DFT results

Q: What does r2SCAN meta-GGA give for SrLaBr5 (space group P63/m)?
A: The cell volume per atom is 31.6 A^3/atom.

Task: estimate the r2SCAN meta-GGA result for CsRh3Bi5 (space group P6/mmm) (remark: the magnetic order is undecided).
Answer: largest atomic magnetic moment 0.14 μB, magnetic polarization J 0.02 T, abs(P(E_F)) 62 % and energy of the lowest non-ferromagnetic order relative to the ferromagnetic state 3 meV per magnetic atom

Q: What does r2SCAN meta-GGA give for Mg6Cd2Ga (space group P-62m)?
A: The magnetic moment per atom is 0.00 μ_B/atom.

In experiments on Ga2O3 (β, C2/m), the refractive index is 1.9 (approximate, near infrared).
Q: What does r2SCAN, of the electrons alone, at long wavelengths give for gallium sesquioxide (space group Cmc21)?
A: The refractive index (RI) is 1.981 and the optical anisotropy Δn is 0.035.